- gaseous RhF6, name: rhodium hexafluoride: binary-encounter-Bethe (BEB) theory on Hartree-Fock orbitals with an ωB97M-V threshold (remark: not checked against measurements; its ionization threshold is unsure) total ionisation cross section σ_ion for 20 eV electrons 0.597 Å²